Computed values

1. hydroxylated monoclinic ZrO2(-111), with 4.5 bridging OH per nm², etch step *Zr + *OH + HCl(g) → *Zr-Cl + H2O(g) (HCl turning OH into H2O), 1.33 nm² cell: r2SCAN+rVV10 product-state length of the new Zr-Cl bond 2.51 Å
2. bare Mo(110), MoO2Cl2 adsorbed on a full inhibitor layer of trimethoxy(phenyl)silane (bound by SiPh(OMe)3 → SiC9H13O3* + ½ H2; 1.3 per nm²), 1.54 nm² cell, gas at 10 Pa: transition-state theory on r2SCAN+rVV10 (remark: not checked against measurements; with estimated vibrations) base-10 logarithm of the equilibrium fractional coverage of the intact adsorbate at 400 °C, without reactions 0.0
3. La2O3 (0001) (hexagonal, hydroxylated, 10.0 OH/nm²), reaction O-H* + AlMe2(OiPr) → O-AlMe(OiPr)* + CH4 (first ligand exchange), lateral cell area of 1.20 nm²: r2SCAN+rVV10 Bader atomic charge Q(O) of the reacting atom in the transition-state structure -1.46 e, Bader atomic charge Q(H) of the reacting atom in the transition-state structure 0.52 e, Bader atomic charge Q(Al) of the reacting atom in the transition-state structure 2.51 e, Bader atomic charge Q(C) of the reacting atom in the transition-state structure -0.52 e
4. gas-phase dissociation GeH2Me2 → GeH2Me + CH3: CCSD(T)//ωB97X-D3(BJ) (remark: not checked against measurements) bond dissociation energy at 0 K 3.38 eV
5. gaseous TaCl(OH), name: chloro(hydroxo)tantalum: CCSD(T)//ωB97X-D3(BJ) (remark: not checked against measurements; a ground state's spin is unsure) VIE 7.55 eV, adiabatic ionization energy 7.32 eV, vertical EA 1.14 eV, adiabatic electron affinity 1.18 eV, anion vertical detachment energy 1.20 eV
6. gaseous Si(iPr)Cl2, name: dichloro(isopropyl)silicon: ωB97M-V//ωB97X-D3(BJ) cation relaxation energy (E_relaxed − E_neutral geometry) -1.10 eV, E(anion//anion) − E(anion//neutral) -0.91 eV
7. a-HfO2 slab with 6.7 surface OH per nm², HfCl4 adsorbed on a full inhibitor layer of 2,2,6,6-tetramethyl-3,5-heptanedione (enol) (bound by Hthd + OH* → C11H19O2* + H2O; 1.7 per nm²), less one molecule per cell,, slab cell with a surface area of 1.19 nm²: transition-state theory on ωB97M-V//r2SCAN+rVV10 (remark: not checked against measurements; one patch of a glass that a learned potential made; with estimated vibrations) Arrhenius activation energy for molecular desorption (250 °C) 2.94 eV, decadic logarithm of the molecular desorption rate constant in s⁻¹ at 150 °C -16.8, decadic logarithm of the molecular desorption rate constant in s⁻¹ at 250 °C -10.1, decadic logarithm of the molecular desorption rate constant in s⁻¹ at 350 °C -5.6
8. a-Al2O3 slab with 7.2 surface OH per nm², reaction [C6H13S]* + MoCl5 → Cl* + [C6H13S]MoCl4 at a full inhibitor layer of hexanethiol (bound by HexSH + OH* → C6H13S* + H2O; 4.5 per nm²), less one molecule per cell,, slab cell with a surface area of 1.11 nm²: r2SCAN+rVV10 (remark: not checked against measurements; in the adsorbed product the ligand only bridges to the surface; one patch of a glass that a learned potential made; the slab has a lower form) ΔEr for forming the adsorbed products from the non-interacting reactants -1.71 eV
9. amorphous In-Ga-O with In:Ga = 1:5, O atom (bonded to 1 In and 3 Ga; 2.99 Å from the defect) at an O vacancy holding one H (charge +1; as H on metal; the missing O was bonded to 3 Ga; nearest metals Ga at 1.8 Å, Ga at 1.8 Å, Ga at 2.2 Å, Ga at 3.5 Å and Ga at 3.9 Å): HSE06 on r2SCAN geometries (remark: such values missed their lab check; a learned potential made the glass) C_Q(¹⁷O) -3.10 MHz
10. Al7InN8 in Cm, La-for-In substitution, ordered alloy, chemical potentials referenced to the elemental phases: HSE (remark: a hybrid suits this metal reservoir poorly; not checked against measurements) formation energy for EF in the middle of the band gap -0.15 eV, favoured charge state with the Fermi energy at the middle of the band gap 0.00 e, formation energy at the VBM for charge state +1 -0.90 eV, formation energy at the VBM for charge state 0 -0.15 eV
11. bare W(110), reaction Hf(OiPr)4 → Hf(OiPr)3* + OiPr* (Hf(OiPr)4 = tetraisopropoxohafnium), 1.48 nm² cell, gas at 10 Pa: transition-state theory on r2SCAN+rVV10 (remark: this method missed its lab check on sticking probabilities; a lower path may exist) log10(A / s⁻¹) for the reaction from the adsorbed state at 250 °C 13.4, log10 of the rate constant from the adsorbed state in s⁻¹ at 250 °C 8.4
12. amorphous In-Zn-O with In:Zn = 2:1, O atom (bonded to 3 In; 3.47 Å from the defect) at interstitial H (charge -1; as H on metal; nearest metals In at 1.9 Å, In at 1.9 Å, In at 3.0 Å, In at 3.1 Å and In at 3.4 Å): LAK on r2SCAN geometries (remark: such values missed their lab check; a learned potential made the glass; the structure isn't a minimum in HSE06; usually not the lowest form at this charge) C_Q(¹⁷O) 4.95 MHz
13. a-InGaZnO4 (low density, 4.75 g/cc), Ga atom (bonded to 4 O; 2.47 Å from the defect) at interstitial H (charge -1; as a hydroxyl; nearest metals Ga at 2.5 Å, Zn at 2.5 Å, Ga at 2.9 Å, Zn at 2.9 Å and Zn at 3.2 Å): LAK on r2SCAN geometries (remark: such values missed their lab check; a learned potential made the glass; metals trap two of the electrons, and in HSE06 such forms are almost never as stable as charge +1; includes a lasting rearrangement of the glass) C_Q(⁷¹Ga) 18.6 MHz
14. In-Ga-Zn oxide (amorphous, 1:1:4 metal atomic ratio), O atom (neighbours Ga at 1.80 Å (which has 4 O), Zn at 1.97 Å (4 O), In at 2.30 Å (6 O); 2.45 Å from the defect) at interstitial H (charge -1; as H on metal; nearest metals In at 1.8 Å, Ga at 2.4 Å, Zn at 2.6 Å, Zn at 2.7 Å and Ga at 3.3 Å): HSE06 ΔSCF on r2SCAN geometries (remark: not checked against measurements; a learned potential made the glass; usually not the lowest form at this charge; without the cell's charged background, about 0.2 eV higher per unit of positive charge) O 1s BE shift vs. mean O BE of the defect-free film -0.31 eV
15. formation of H2O and SiH(GeH3)2(OSiH3) from H2O2 and SiH(GeH3)2(SiH3) in aqueous solution, in pure water, 1 M undissociated molecules, continuum solvation only: DLPNO-CCSD(T)/CBS//B3LYP-D4 plus ωB97M-V/SMD solvation (remark: checked against only a few measurements) ΔG_rxn at 25 °C -489.6 kJ mol⁻¹
16. In-Ga-Zn oxide (amorphous, 1:2:1 metal atomic ratio), In atom (bonded to 6 O at 2.07 to 2.33 Å), defect-free, melt-quenched sample 1: r2SCAN with semicore states (remark: such values missed their lab check, which had only other elements; a learned potential made the glass; the sign means little, as η is near 1) C_Q(¹¹⁵In) 177 MHz
17. amorphous In-Ga-Zn oxide (In:Ga:Zn = 4:2:3), O atom (bonded to 2 In and 1 Zn at 1.90 to 2.08 Å), defect-free, quenched sample 6: r²SCAN (remark: such values missed their lab check; a learned potential made the glass) C_Q(¹⁷O) 5.96 MHz, EFG tensor asymmetry 0.23
18. cation-codoped polar orthorhombic ZrO2 containing La (3.12% of cation sites) and Nb (3.12% of cation sites), no applied stress, one quasirandom Zr30LaNbO64 supercell, single-domain homogeneous reversal, Pbcm-mediated, O crossing from one side of the cation planes to the other: LDA (remark: not checked against measurements) polarization reversal barrier 126.1 meV per formula unit, E_reversed − E_initial (dopants fixed in place) 0.1 meV per formula unit, Psp (half the switching charge along c) 66.4 μC cm⁻²
19. NO on the (111) surface of copper: r2SCAN+rVV10//rev-vdW-DF2 (remark: the same calculation in rev-vdW-DF2 missed its lab check) adsorption energy (negative values indicate binding) -1.30 eV, formation energy relative to NH3(g), H2O(g) and H2(g) 3.15 eV
20. β-Si3N4 in P63/m, C on N's site next to interstitial H, charge -1, spin 1/2, on the N site with 3 Si at a mean 1.74 Å, about Cs symmetry: r2SCAN on HSE06 geometries (remark: this charge is never the stable one) N↑ − N↓ summed over all C atoms 0.02 electrons, N↑ − N↓ summed over all H atoms 0.01 electrons, N↑ − N↓ summed over all N atoms 0.36 electrons, N↑ − N↓ summed over all Si atoms 0.62 electrons
21. the aqueous cleavage of the Si-Si bond of SiH2F-SiH3 (a cluster model of silicon) by OH⁻, 3 further explicit waters, etchant at 1 mol/L, associative path: r2SCAN-D4/SMD//B3LYP-D4 (remark: this method missed its lab check) free energy of the pre-reaction complex with respect to the isolated reactants at 25 °C 35.1 kJ mol⁻¹, Gibbs energy change from the separated reactants to the first intermediate (adduct) at 25 °C -16.7 kJ mol⁻¹, free energy of the second transition state (Si–Si bond breaking) with respect to the isolated reactants at 25 °C -0.1 kJ mol⁻¹, G(INT2) − G(separated reactants) at 25 °C (bond broken, new group on the center) -10.4 kJ mol⁻¹, Gibbs free energy change from the separated reactants to the product complex at 25 °C -116.4 kJ mol⁻¹
22. SiH2CH2CHCH2* → CH2CHCH2* + SiH2* on Si-terminated CoSi2(111): rev-vdW-DF2 C-Si separation at the saddle point for the dissociating bond 2.48 Å, transition-state imaginary-mode wavenumber with immobile slab atoms, sign dropped 156 1/cm, q_ads(TS), net Bader charge -0.25 e, ZPE correction to the forward barrier -0.01 eV
23. gas-phase reaction InCl2I → InCl2 + I: a collision-limit estimate on PBE0-D3(BJ) (remark: not checked against measurements) log10(k∞,max/s⁻¹) at 200 °C -11.1, log10(k∞,max/s⁻¹) at 300 °C -6.2, log10(k∞,max/s⁻¹) at 400 °C -2.8
24. GaAs in F-43m, tensile loading in the [111] direction, uniaxial stress state: r²SCAN ρv² of the slowest elastic wave at 15% elongation 3.6 GPa
25. a-SiO2 slab with 4.1 surface OH per nm², reaction [C11H19O2]* + Ru(tmm)(CO)3 → [C11H19O2]Ru(tmm)(CO)2* + CO (Ru(tmm)(CO)3 = tricarbonyl(trimethylenemethane)ruthenium) at a full inhibitor layer of 2,2,6,6-tetramethyl-3,5-heptanedione (enol) (bound by Hthd + OH* → C11H19O2* + H2O; 1.4 per nm²), A = 1.45 nm², P = 10 Pa: transition-state theory on r2SCAN+rVV10 (remark: not checked against measurements; an unconfirmed saddle; one patch of a glass that a learned potential made; the reference layer relaxed to a lower form; the slab has a lower form; with estimated vibrations) log10(net TOF / s⁻¹) at 150 °C, without competing reactions -25.1, log10(net TOF / s⁻¹) at 250 °C, without competing reactions -20.6, log10(net TOF / s⁻¹) at 350 °C, without competing reactions -17.6
26. C2H5* on Si-terminated NiSi2(111): RPBE//rev-vdW-DF2 (remark: the same calculation in rev-vdW-DF2 missed its lab check) E_form using CH4 gas and H2 gas as references 0.99 eV
27. HfSiO4 in I4_1/amd, Al-for-Si substitution, μ_tot(q = 0) = 1 μB, μ_tot(q = -1) = 0 μB: HSE (remark: the same atoms are lower as another defect) mass-weighted atomic displacement between the relaxed 0 and -1 charge states 2.91 amu^½ Å, maximum atomic displacement between charge states 0 and -1 0.17 Å
28. reaction Mo(N(CH3)2)4* + H* → Mo(N(CH3)2)3* + HN(CH3)2* on Si-terminated Mo3Si(110): RPBE//rev-vdW-DF2 (remark: an adsorbed state has a lower form, perhaps behind a barrier; the program warned about an electronic state; only an estimate, as no saddle converged) activation energy relative to the separately adsorbed reactants 1.56 eV
29. dipolar dissociation (DD) channel e⁻ + BHF → H⁻ + [BF]⁺ + e⁻ (gas phase): PBE0-D3(BJ)//ωB97X-D3(BJ) (remark: not checked against measurements) thermochemical threshold Eth(0 K) 12.50 eV
30. 2H-MoS2 in P63/mmc, interstitial H next to interstitial H, 2H polytype, at the measured lattice, charge 0, atom: S with 3 Mo at 2.38 to 2.40 Å, 2.2 Å from the defect: PBEsol ΔSCF on r2SCAN geometries (remark: such values missed their lab check, which had only other elements) S 2p core-level binding energy shift from the defect-free crystal 0.06 eV
31. reaction Mo(PF3)6* → Mo(PF3)5* + PF3* on Si-terminated tetragonal MoSi2(112) precovered with 15.7 Si per nm², lateral cell area: 1.65 nm²: r2SCAN+rVV10//rev-vdW-DF2 (remark: the same calculation in rev-vdW-DF2 missed its lab check on clean surfaces' barriers; the surface itself rearranges; the layer rearranges into a lower form than its reference; the search may have missed a lower arrangement of the layer; the layer is metastable) activation energy from the adsorbed reactant 1.10 eV, reverse barrier referenced to the products adsorbed separately 1.71 eV, ETS relative to the gas-phase reactant -0.05 eV
32. wurtzite AlN in P6_3mc, N interstitial, charge 0, spin 1/2, about Cs symmetry, nucleus: Al with 4 N at 1.84 to 1.87 Å, 1.84 Å from the atom with the most spin: PBEsol on HSE06 geometries (remark: the isotropic part lacks core polarization) isotropic component of the aluminum-27 hyperfine interaction -17.4 MHz, axial hyperfine coupling constant b of ²⁷Al with A∥ = a + 2b -0.75 MHz